Simulation summary

| Crystal | System | Method | Remark | Binding energy relative to an isolated F atom (positive if bound) with the Fermi level at the 4H-SiC valence band maximum [eV] |
|---|---|---|---|---|
| V_O with extra F near the Al₂O₃-on-4H-SiC(0001) interface | 0.8 Å into the amorphous Al₂O₃ from interface 1, the Si face (0001) of 4H-SiC against Al₂O₃ | HISS | one site in one model; a lower structure may be missing; not checked against measurements | 5.29 |